Simulation summary

orthorhombic BaMgS2 in Pmmn / vdW-DF3-opt1 / hole effective mass (harmonic mean over directions): 0.573 m₀ / Voigt–Reuss–Hill shear modulus: 27.20 GPa / Hill Young's modulus EH: 69.94 GPa / isotropic Poisson ratio (VRH): 0.286 / speed of sound (longitudinal, polycrystalline): 4.904 km s⁻¹ / shear sound speed (polycrystalline): 2.687 km s⁻¹
rhombohedral BeCd3ZnTe5 in R3m / PBEsol / electron effective mass: 0.09 m₀